First-principles data

Within hybrid DFT (HSE06), an Ag dopant on a Si site ($\mathrm{Ag_{Si}}$) in 4H-SiC (4H polytype, charge 0, spin 3/2, on the hexagonal site of Si, about C3v symmetry, nucleus: Si with 4 C at 1.88 to 1.89 Å, 6.18 Å from the atom with the most spin, mean of 3 alike) (remark: the isotropic part lacks core polarization) is found to have a smallest-magnitude principal value of the ²⁹Si hyperfine tensor of -0.51 MHz, a ²⁹Si hyperfine parameter A$_{2}$ (principal values ordered by magnitude) of -0.55 MHz and a ²⁹Si HF tensor principal value A$_{ii}$ (largest in magnitude) of -1.44 MHz.

Within hybrid DFT (HSE06), the In–S complex ($\mathrm{In_{Si}}$–$\mathrm{S_{Si}}$) in diamond cubic Si [#227] (charge 0, spin 1/2, about C3v symmetry, nucleus: Si with 4 Si at 2.35 to 2.36 Å, 3.86 Å from the atom with the most spin, mean of 3 alike) (remark: probably depends on the cell's size; the isotropic part lacks core polarization) is found to have a smallest-magnitude principal value of the ²⁹Si hyperfine tensor of -12.6 MHz, a ²⁹Si hyperfine parameter A$_{2}$ (principal values ordered by magnitude) of -12.9 MHz and a ²⁹Si HF tensor principal value A$_{ii}$ (largest in magnitude) of -14.7 MHz.